{"compound": "Na₅MgSnSb", "space_group": "R3m, #160", "method": "derived from G₀W₀@r2SCAN (with r2SCAN's spin-orbit coupling added)", "calculated mismatch between 0.8 eV and the gap by G0W0 with spin-orbit coupling [eV]": 0.29}
{"compound": "1T-zirconium disulfide", "method": "derived from G₀W₀@r2SCAN (with r2SCAN's spin-orbit coupling added)", "calculated mismatch between 0.8 eV and the gap by G0W0 with spin-orbit coupling [eV]": 1.36}
{"compound": "ZrOS", "space_group": "P213", "method": "derived from G₀W₀@r2SCAN (with r2SCAN's spin-orbit coupling added)", "calculated mismatch between 0.8 eV and the gap by G0W0 with spin-orbit coupling [eV]": 2.95}
{"compound": "Zr₂Se₃S", "space_group": "R3̄m, #166", "method": "derived from G₀W₀@r2SCAN (with r2SCAN's spin-orbit coupling added)", "calculated mismatch between 0.8 eV and the gap by G0W0 with spin-orbit coupling [eV]": 0.09}
{"compound": "Na₅CaSnSb", "space_group": "R3m, #160", "method": "derived from G₀W₀@r2SCAN (with r2SCAN's spin-orbit coupling added)", "calculated mismatch between 0.8 eV and the gap by G0W0 with spin-orbit coupling [eV]": 0.07}